Simulation summary

r2SCAN on HSE06 geometries predicts that C on O's site next to F on O's site in α-Al2O3 (R-3c) (charge +1, spin 1, about C1 symmetry, nucleus: Al with 5 O at 1.85 to 1.99 Å and 1 C at 1.97 Å, 1.97 Å from the atom with the most spin) (remark: the ground state is unsure; the isotropic part lacks core polarization) has an isotropic hyperfine parameter a for ²⁷Al of 6.93 MHz and a ²⁷Al anisotropic hyperfine constant b (A∥ = a + 2b) of 3.90 MHz. PBEsol on HSE06 geometries predicts that a complex of a vacant Al site and Ga replacing Al in AlN (charge -1, spin 1, about C1 symmetry, nucleus: Al with 4 N at 1.87 to 1.89 Å, 1.87 Å from the atom with the most spin) (remark: the isotropic part lacks core polarization) has an isotropic hyperfine parameter a for ²⁷Al of -11.0 MHz and a ²⁷Al anisotropic hyperfine constant b (A∥ = a + 2b) of 0.43 MHz.